Calculated properties

W(110) (clean surface), reaction Mo(CO)6 → Mo(CO)5* + CO* at a full inhibitor layer of 1,2,4-triazole (bound by triazole → C2H3N3*; 2.7 per nm²), less one molecule per cell,, 1.48 nm² cell; r2SCAN+rVV10 (remark: an unconfirmed saddle); Mo–C distance between the reacting atoms in the transition state: 3.07 Å; Mo–W distance between the reacting atoms in the transition state: 3.22 Å; C–W distance between the reacting atoms in the transition state: 1.98 Å